solid Mo(C12H21N2)2(NtBu)O (C12H21N2 has SMILES Cc1c(C(C)(C)C)n[n-]c1C(C)(C)C) (molecular crystal, space group P-1, 4 formula units per primitive cell) was studied in rev-vdW-DF2, where its density equals 1.253 g/cc.
Within scalar-relativistic PBE0, the potassium–lutetium neutral-atom pair in isolation (lowest electronic state found, relative to the separate atoms) (remark: not checked against measurements) is found to have a pair potential V(r) at r = 1.3 Å of 44.37 eV, a pair potential V(r) at r = 1.4 Å of 31.27 eV, a pair potential V(r) at r = 1.5 Å of 22.22 eV, a pair potential V(r) at r = 1.6 Å of 15.93 eV, a pair potential V(r) at r = 1.8 Å of 8.356 eV and a pair potential V(r) at r = 2 Å of 4.523 eV.
Indium-site yttrium in InP (indium phosphide) (neutral) was studied in DFT-PBEsol, where its yttrium–phosphorus distance for the 4 closest phosphorus neighbors equals 2.67 Å and its stretching force constant between yttrium and each of its 4 nearest phosphorus atoms equals 6.3 eV/Å².
the selenium–lead neutral-atom pair in isolation (lowest electronic state found, spin-unrestricted) was studied in scalar-relativistic r2SCAN, where its ⟨S²⟩ at 0.8 Å equals 0.00, its ⟨S²⟩ at 0.9 Å equals 0.00, its ⟨S²⟩ at 1 Å equals 0.00, its ⟨S²⟩ at 1.1 Å equals 0.00, its ⟨S²⟩ at 1.2 Å equals 0.00 and its ⟨S²⟩ at 1.3 Å equals 0.00.
Within r2SCAN+rVV10, a surface O atom (bonded to Zr, and to Zr of the adsorbate; accepting an H bond from O; 0.4 Å above the adsorbate-free surface's top heavy atom) beside the adsorbed product of the step O-H* + Zr(NMe2)4 → O-Zr(NMe2)3* + HNMe2 on hydroxylated (-111) face of monoclinic-phase ZrO2 bearing 4.5 bridging OH groups per square nanometer (coverage 0.75 per nm²) (remark: the product may have lower forms) is found to have a r(O-Zr) of 2.08 Å, a surface–adsorbate O–Zr bond length of 1.91 Å and a H···acceptor distance of the hydrogen bond accepted from O of 2.07 Å.
(001)-oriented polar orthorhombic Hf0.5Zr0.5O2 (space group Pca2_1) between short-circuited (110)-oriented tungsten electrodes (8 cation planes thick, ordered alloy, bcc W strained to fit the film, single domain, polarization counted from cubic fluorite, with Si in place of all the outermost cations at its top interface, polarized toward the top interface, at the interface that the polarization points away from) was studied in r2SCAN+rVV10 (remark: not checked against measurements), where its distance along the interface normal from the film's last cations to the 1st electrode layer equals 2.78 Å, its vertical buckling in the electrode's terminating layer at the interface equals 0.24 Å, its total Bader charge in the interface-side half of the electrode slab equals 3.18 e/nm², its Bader atomic charge averaged over the film's outermost O atoms equals -1.26 e and its Δz_max of the film's O beyond its outermost cations equals 1.47 Å.
monoclinic (P21/c) Hf0.5Zr0.5O2 (clamped to the polar phase's (011) plane at -1% biaxial strain, in its own lowest orientation, one quasi-random Hf16Zr16O64 cell) was studied in r2SCAN+rVV10 (remark: not checked against measurements), where its computed Eg equals 4.5 eV.
Within hybrid DFT (HSE06), a vacancy of In in bixbyite In2O3 in Ia-3 (charge +2, spin 3/2, on the In site with 6 O at a mean 2.19 Å, about C2 symmetry, nucleus: O with 1 O at 1.31 Å and 1 In at 2.47 Å, 3.51 Å from the atom with the most spin, mean of 2 alike) (remark: a lower, rearranged state exists; the state is in doubt; the ground state is unsure; the sign means little, as η is near 1) is found to have a ¹⁷O nuclear quadrupole coupling e²Qq/h of -14.0 MHz and a η of 0.98.